DFT results

| Crystal | System | Theory | Remark | Result |
|---|---|---|---|---|
| a 4-layer stack of InSe in AbbA CaaC BccB CbbC stacking | sites lettered from the bottom, anions in capitals | LDA | not checked against measurements; the LDA lacks long-range dispersion | interlayer binding energy per interface 10.07 meV/Å^2 |
| sinoite (Si2N2O) | titanium on the silicon site, charge -2, spin 1, about C1 symmetry, nucleus: Ti with 1 O at 1.91 Å and 3 N at 2.05 to 2.08 Å, part of the defect and with the most spin | PBEsol on HSE06 geometries | this charge is never the stable one; the ground state is unsure | atomic spin population (Voronoi partitioning) 1.452 electrons |
| H-terminated Si(110) except at the reaction site | reaction Br* + H* → HBr(g) (recombinative desorption) at two bonded surface atoms (Ge-Br and Ge-H), periodic surface cell, 1.25 nm² | transition-state theory on HSE06-D3(BJ)//r2SCAN+rVV10 with a ωB97M-V cluster correction | r2SCAN+rVV10 missed its lab check on barriers; the products lie above the transition state | log10 of k in 1/s for the activated step at a temperature of 400 °C -2.7; log10 of k in 1/s for the activated step at a temperature of 600 °C 1.0; log10 of k in 1/s for the activated step at a temperature of 800 °C 3.3; log10 of k in 1/s for the activated step at a temperature of 1000 °C 4.9 |
| slab model of the monoclinic HfO2 (011) surface (P21/c, free-standing, 8 cation layers) | with 2 adsorbed H2O per face in a 37 Å² surface unit cell | LDA on r2SCAN+rVV10 geometries | the same calculation in r2SCAN+rVV10 missed its lab check | surface energy γ (mean of both faces, relative to the crystal and free H2O at 0 K) 0.08 J/m^2; E_ads per H2O on the clean slab (negative if exothermic) -2.042 eV |
| reaction of TiI4 with Si2Cl6 to form Ti(SiCl3)I3 and SiCl3I in the gas phase | - | r2SCAN-D4//ωB97X-D3(BJ) | not checked against measurements | activation enthalpy at 298 K relative to the separated reactants on the singlet surface 236.6 kJ/mol |
| amorphous SiO2 with 4.1×10¹⁴ OH/cm² | reaction O-H* + RuO4 → O-RuO3(OH)* at a full inhibitor layer of 1,2,4-triazole (bound by triazole + OH* → C2H2N3* + H2O; 3.4 per nm²), simulation cell cross-section 1.45 nm² | optB88-vdW//r2SCAN+rVV10 | not checked against measurements; an unconfirmed saddle; one patch of a glass that a learned potential made; the slab has a lower form | ΔE_TS (vs. separated reactants) 1.07 eV; activation energy from the adsorbed state 1.60 eV; inhibitor-induced shift in transition-state energy (inhibited minus uninhibited surface, each at its best site) 0.54 eV |
| O vacancy near the interface of amorphous SiO2 on single-layer MoS2 | site in the amorphous SiO2 film, 1.8 Å off interface 1, CN = 2 (Si) | r2SCAN+rVV10 | one site in one model; a metastable level in HSE06; includes a wider rearrangement of the stack; not converged with the cell's size; the same calculation in HSE06 missed its lab check | Fermi level at the +2/+1 charge-state crossover, relative to the monolayer MoS2 VBM 0.99 eV |
| amorphous InGaZnO4 | O atom (bonded to 1 In, 1 Ga and 1 Zn; 2.93 Å from the defect) at interstitial H (charge -1; as a hydroxyl; nearest metals In at 2.4 Å, Zn at 2.5 Å, Ga at 2.6 Å, Zn at 2.9 Å and In at 3.0 Å) | r²SCAN | not checked against measurements; a learned potential made the glass; the structure isn't a minimum in HSE06; it may ionize in a larger cell; metals trap two of the electrons, and in HSE06 such forms are almost never as stable as charge +1; without the cell's charged background, about 0.2 eV higher per unit of positive charge; with the core hole its sign may differ | initial-state O 1s core-level binding energy shift relative to the O average in the defect-free film -0.34 eV; initial-state O 1s core-level shift (CLS) from the same atom's binding energy in the pristine structure 0.20 eV |